Simulation summary

crystal & symmetry & system & functional & remark & result \\
\hline
trigonal Nb₁₁N₁₄ & P3₁ & - & DFT-r2SCAN & - & mass density 7.13 g/cm3; formation energy with respect to competing phases 55 meV per atom; cohesive energy (E_coh) 6.70 eV per atom; DOS at the Fermi level 0.23 per eV per atom \\
tetragonal YCuI₄(110) surface & P4/nbm & - & r2SCAN+D4 & - & surface energy per unit area 0.2 J/m^2 \\
monoclinic CrFe₂Pd₄(001) surface & C2/m & slab: large & DFT-r2SCAN & - & H adsorption energy (r2SCAN) -0.41 eV; O adsorption energy (r2SCAN) 0.55 eV; E_ads(H) − E_ads(O) (r2SCAN) -0.96 eV \\
trigonal Ni₂TiRe₂TeO₁₄(0001) surface & P3 & - & r2SCAN+U+rVV10 & from the mean of two unlike faces & semi-local DFT ionization potential (IP) 9.19 eV; E_vac − E_CBM (semilocal DFT) 6.42 eV \\
Rb2Ba22Si8O39 & P4/m & - & DFT-HSE06 & - & computed band gap 3.5 eV \\
cubic Y₃SbO₆ & I2₁3 & - & DFT-HSE06 & - & mean atomic volume 15 A^3/atom \\
monoclinic HfTi₂O₆ & C2/m & - & r2SCAN+rVV10 & - & mass density 5.38 g/cm3; formation energy with respect to competing phases 83 meV per atom; cohesive energy (E_coh) 7.19 eV per atom \\
tetragonal Nb₁₀ZnAl₄ & P4₂/mnm & compare: mixture & DFT (LDA) & - & V0 (LDA) 16.22 A^3/atom; energy of formation ΔEf (DFT-LDA) -0.268 eV per atom \\
monoclinic Ti₂Nb₃O₇(PO₄)₃ & P2/c & interstitial Na atom & DFT-r2SCAN & may include the filling of a band & binding energy Eb of one inserted Na atom 0.60 eV; voltage on addition of one Na atom 0.60 V \\
cubic ScAlF₆ & Fm3̄m & - & PBE0 & - & ΔEf -4.0 eV per atom \\
monoclinic HgGa₂SnAsP₃ & Cm & - & r2SCAN+rVV10 & - & hydrogenic donor binding energy 3.7 meV; orbit radius of a donor electron in the hydrogenic model 127.5 Å; static relative permittivity εr screening a point charge 15.1 \\
ScMnP & P4/nmm & - & DFT-r2SCAN & - & E_form of the lowest-energy stoichiometric antisite pair 1.73 eV \\
Tl4TiO4 & I-4 & (312) surface & DFT-r2SCAN & perhaps lowered by a distortion & surface energy per unit area 0.2 J/m^2 \\
monoclinic Ca₂AlTaO₆ & P2₁/c & - & DFT-HSE06 & - & computed band gap 5.9 eV \\
tetragonal CaCd₂BeTe₄ & I4̄ & - & r2SCAN+rVV10 & - & shear modulus 10 GPa; E 28 GPa \\
orthorhombic Sr₃GaO(121) surface & Imma & - & DFT-r2SCAN & - & surface energy per unit area 0.6 J/m^2 \\
monoclinic Mg₂RuCl₆ & C2/m & - & r2SCAN+rVV10 & - & magnetic moment per atom 0.0 Bohr magnetons per atom \\
monoclinic Pm₂SeO₆ & P2₁/c & - & DFT-r2SCAN & - & mean atomic volume 13 A^3/atom \\
monoclinic Li₆W₂Te₃Se₄ & C2 & - & r2SCAN+rVV10 & - & ΔEf -0.9 eV per atom \\
cubic K₂CaOsO₆ & Fm3̄m & neutral O vacancy, O-rich regime & r2SCAN+U & - & formation energy 1.5 eV \\
Ta3Co3GaSiAs & C222 & (111) surface, no spin & DFT-r2SCAN & may be polar & surface energy per unit area 2.8 J/m^2 \\
PtBe3 & I4/mmm & - & DFT-r2SCAN & - & mass density 9.28 g/cm3; formation energy with respect to competing phases 65 meV per atom; cohesive energy (E_coh) 4.77 eV per atom; DOS at the Fermi level 0.20 per eV per atom \\
monoclinic CsTa₃W₄SnSb₂ & C2/m & - & r2SCAN+rVV10 & - & weighted surface energy of the Wulff shape 0.49 J/m^2; surface area fraction of the dominant form on the equilibrium crystal shape 81 %; flatness of the Wulff polyhedron 7.67; elongation of the Wulff shape 1.09; Wulff crystal sphericity 0.49 \\
tetragonal LiLaPd₆B & P4₂/mmc & - & DFT-r2SCAN & - & mass density 9.36 g/cm3; formation energy with respect to competing phases -47 meV per atom; cohesive energy (E_coh) 4.66 eV per atom; DOS at the Fermi level 0.23 per eV per atom \\